revPBE run on Ta3MoS8, sheet (remark: doubtful: it includes the strain energy of another functional's geometry) finished: enthalpy of mixing from the two-dimensional end members MoS₂ and TaS₂ of the same structure type = 7.084 meV per atom